{"compound": "Cd3BeSe2Te2", "space_group": "Pmm2", "method": "DFT (PBEsol)", "formation energy [eV per atom]": -0.43}
{"compound": "HfMgN2", "space_group": "P3m1", "method": "r2SCAN+rVV10", "formation energy [eV per atom]": -1.62}
{"compound": "AuSH", "space_group": "P-1", "method": "SCAN", "remark": "doubtful: it includes the strain energy of another functional's geometry", "formation energy [eV per atom]": -0.11}
{"compound": "BiCu4In4Sb3", "space_group": "P-43m", "method": "DFT (PBEsol)", "formation energy [eV per atom]": 0.05}
{"compound": "Ni5Cr", "space_group": "P-62m", "method": "MACE-MPA-0 (machine-learned potential)", "formation energy [eV per atom]": 0.01}
{"compound": "tetragonal double perovskite WZnSr2O6", "method": "r2SCAN meta-GGA", "formation energy [eV per atom]": -2.71}
{"compound": "WN", "space_group": "P6_3mc", "method": "SG4", "formation energy [eV per atom]": -0.33, "experimental value": "WN (phase not stated): formation enthalpy = -24 kJ/mol, or -0.124 eV/atom"}
{"compound": "RhAuS2", "space_group": "R-3m", "method": "MACE-MPA-0 (machine-learned potential)", "formation energy [eV per atom]": -0.35}
{"compound": "Mo2ZrSiC4", "space_group": "P3m1", "method": "HSE06 hybrid DFT", "formation energy [eV per atom]": 0.12}
{"compound": "RbNa2TeF", "space_group": "P4/mmm", "method": "DFT (PBEsol)", "formation energy [eV per atom]": -1.55}
{"compound": "Pb2GeSn", "space_group": "P3m1", "method": "vdW-DF-cx", "remark": "doubtful: it includes the strain energy of another functional's geometry", "formation energy [eV per atom]": 0.29}
{"compound": "Ni2PdMoGe2", "space_group": "P4mm", "method": "TPSS", "remark": "doubtful: it includes the strain energy of another functional's geometry", "formation energy [eV per atom]": -0.28}
{"compound": "Mo3N", "space_group": "P-6m2", "method": "r2SCAN+SOC", "formation energy [eV per atom]": -0.09}
{"compound": "AuPdZr2", "space_group": "Fm-3m", "method": "rSCAN", "remark": "doubtful: it includes the strain energy of another functional's geometry", "formation energy [eV per atom]": -0.53}
{"compound": "AlZn2Sc3Mg3", "space_group": "P-62m", "method": "MS0", "formation energy [eV per atom]": -0.23}
{"compound": "Fe8SbAs2P", "space_group": "Imm2", "method": "SevenNet-l3i5 (machine-learned potential)", "formation energy [eV per atom]": -0.16}
{"compound": "CuRb2KO2", "space_group": "I4/mmm", "method": "r2SCAN meta-GGA", "formation energy [eV per atom]": -1.10}
{"compound": "Pt5Os", "space_group": "Cmmm", "method": "AM05", "formation energy [eV per atom]": 0.08}
{"compound": "Mg4RhNi", "space_group": "P4/mmm", "method": "DFT-LDA", "formation energy [eV per atom]": -0.25}
{"compound": "Pt2Zn2Ga", "space_group": "P-3m1", "method": "HSE06 hybrid DFT", "remark": "doubtful: it includes the strain energy of another functional's geometry", "formation energy [eV per atom]": -0.60}
{"compound": "Cu2RhBa2", "space_group": "R-3m", "method": "PET-MAD-S 1.6 (machine-learned potential)", "formation energy [eV per atom]": -0.13}
{"compound": "MgCdZn2Te2S2", "space_group": "Cm", "method": "SevenNet-0+D3(BJ) (machine-learned potential)", "formation energy [eV per atom]": -0.69}
{"compound": "Al3PBi2", "space_group": "P3m1", "method": "SevenNet-l3i5 (machine-learned potential)", "formation energy [eV per atom]": -0.08}
{"compound": "W5Pt", "space_group": "Cmmm", "method": "PET-OMat-S (machine-learned potential)", "formation energy [eV per atom]": 0.09}